Computed values

compound & case & method & ²⁷Al quadrupolar coupling constant [MHz] & quadrupole asymmetry parameter & spin density integrated over the atom's Voronoi cell [electrons] & site-projected net spin of s character (PAW sphere) [electrons] & l = 1 component of the spin population in the atom's PAW sphere [electrons] & d-projected spin magnetization within the atom's PAW sphere [electrons] \\
\hline
AlN & antimony substituting for nitrogen, charge -1, spin 1/2, about Cs symmetry, nucleus: Al with 3 N at 1.92 to 1.93 Å, 1 Sb at 2.41 Å and 2 Al at 2.61 to 2.63 Å, with the most spin & HSE06 & -6.37 & 0.32 & 0.294 & 0.035 & 0.068 & 0.023 \\